Calculated properties

formula  symmetry  case  theory  remark  result
alpha-NaAlH4  -  -  r2SCAN  -  frequency of the strongest IR mode 1720 cm^-1; I_IR of the strongest band 1893 km/mol; total infrared absorption intensity 7010 km/mol; ω_LO,max 1795 cm^-1
KNaTiO3  No. 15  electron transport  r²SCAN with spin–orbit coupling  The electrons are so heavy that they may hop rather than move in bands, which the calculation assumes  maximum power factor per unit relaxation time (PF/τ) at room temperature 8.3 ×10¹⁰ W/(m K² s); maximum power factor per unit relaxation time (PF/τ) at 600 K 13 ×10¹⁰ W/(m K² s); maximum power factor per unit relaxation time (PF/τ) at 900 K 14 ×10¹⁰ W/(m K² s)
LiBa2AlS4  No. 11  -  r²SCAN+rVV10  -  average volume per atom 24.6 A^3/atom
NiMnS4  No. 12  temp. 600 K  r²SCAN+rVV10  metallic, and in good metals electrons carry most of the heat; the lattice part leaves out scattering by electrons, so may be too high  κ_ph 17 W/(m K); isotopically pure κ_ph 17 W/(m K); lattice thermal conductivity including grain-boundary scattering (100 nm grains) 12 W/(m K); lattice component of thermal diffusivity 7.1 mm²/s; C_V 2.32 MJ/(m³ K); heat-capacity-weighted anharmonic linewidth-to-frequency ratio in percent 1.0
RbSbS2  No. 2  p-type carriers  HSE06 with spin–orbit coupling  -  maximum power factor per unit relaxation time (PF/τ) at room temperature 7.6 ×10¹⁰ W/(m K² s); maximum power factor per unit relaxation time (PF/τ) at 600 K 10 ×10¹⁰ W/(m K² s); maximum power factor per unit relaxation time (PF/τ) at 900 K 13 ×10¹⁰ W/(m K² s)
AgCu2AsS4  I-42m  at 300 K  r2SCAN  -  median heat-carrier MFP 17 nm; median group velocity v_g of the heat carriers 1.8 km s⁻¹; median phonon scattering time for heat-carrying modes 9.1 ps
AlAs3O9  No. 9  -  r2SCAN  -  high-frequency dielectric constant ε_∞ 2.97; lattice contribution to the permittivity ε_latt 3.85; index of refraction (n) 1.72; optical birefringence 0.018; normal-incidence reflectance below the band gap 0.071; α_el 16.0 Å³ per formula unit
vaterite-type YBO3  No. 15  electron transport  r²SCAN with spin–orbit coupling  -  thermoelectric power at 900 K and a carrier density of 1e+18 cm⁻³ -784 uV/K; thermoelectric power at 900 K and a carrier density of 1e+19 cm⁻³ -585 uV/K; thermoelectric power at 900 K and a carrier density of 1e+20 cm⁻³ -388 uV/K; thermoelectric power at 900 K and a carrier density of 1e+21 cm⁻³ -196 uV/K